Simulation summary

According to HSE06+D3(BJ), C26H16Se2 [P2/c] (remark: doubtful) has a directional harmonic mean hole mass ⟨1/mh*⟩⁻¹ of 3.788 m₀.

At the LAK level, GaAlN2 [Cm] shows a directional harmonic mean hole mass ⟨1/mh*⟩⁻¹ of 0.691 m₀.

According to r²SCAN, RbSbF4 [C2] (remark: doubtful: two programs disagree under PBEsol) has a directional harmonic mean hole mass ⟨1/mh*⟩⁻¹ of 4.082 m₀ and a νH of 0.319.

At the r²SCAN level, LaYScAlO6 [R3] (-0.5% uniaxial strain along [11-20]) (remark: doubtful) shows a directional harmonic mean hole mass ⟨1/mh*⟩⁻¹ of 1.825 m₀.

At the LDA level, In4Ga2Se5S [P3m1] shows a directional harmonic mean hole mass ⟨1/mh*⟩⁻¹ of 0.156 m₀.

According to r²SCAN, Hg2Zn6SeSTe6 [Cm] has a directional harmonic mean hole mass ⟨1/mh*⟩⁻¹ of 0.174 m₀.

According to HLE16, BeTiIrGa [F-43m] has a directional harmonic mean hole mass ⟨1/mh*⟩⁻¹ of 0.673 m₀.

At the BEEF-vdW level, Rb2ZnH4 [I4/mmm] (remark: doubtful) shows a directional harmonic mean hole mass ⟨1/mh*⟩⁻¹ of 0.621 m₀.